First-principles data

Ti5InAl4 (P4/mmm) was studied in r²SCAN, where its average volume of titanium atoms by Bader partitioning equals 13.2 Å3, its average volume of indium atoms by Bader partitioning equals 23.0 Å3 and its average volume of aluminum atoms by Bader partitioning equals 19.3 Å3.
Within r²SCAN, Ba2MgAl3Ge4 (P-4m2) is found to have an average volume of barium atoms by Bader partitioning of 26.5 Å3, an average volume of magnesium atoms by Bader partitioning of 7.5 Å3, an average volume of aluminum atoms by Bader partitioning of 13.0 Å3 and an average volume of germanium atoms by Bader partitioning of 33.6 Å3.
Within r²SCAN+rVV10, Rb3Cd2Br3Cl4 (Immm) is found to have an average volume of rubidium atoms by Bader partitioning of 29.8 Å3, an average volume of cadmium atoms by Bader partitioning of 15.7 Å3, an average volume of bromine atoms by Bader partitioning of 36.0 Å3 and an average volume of chlorine atoms by Bader partitioning of 35.0 Å3.
Within r²SCAN+rVV10, RbBaAs3 (C2/m) is found to have an average volume of rubidium atoms by Bader partitioning of 30.4 Å3, an average volume of barium atoms by Bader partitioning of 28.8 Å3 and an average volume of arsenic atoms by Bader partitioning of 35.4 Å3.